First-principles data

compound  space group  method  bulk modulus [GPa]
Y$_8$C$_3$Se$_4$S  R-3m, no. 166  r²SCAN  99
La5YMg6  Cmmm  r²SCAN  35